Computed values

When Al3W3NbTa2Ti3 [Imm2, no. 44] is calculated with SevenNet-0 (machine-learned potential), the Hill-averaged shear modulus G_H is 17.38 GPa, the Hill-averaged Young's modulus is 50.31 GPa, the highest phonon frequency at q = 0 for the cell used in the calculation is 263.4 cm⁻¹, the TiNbWAl–TiTaWAl mixing energy (F-43m endmembers as reference) is -1.926 meV/atom, the ν_H is 0.447 and the v_L (polycrystal) is 4.191 km s⁻¹.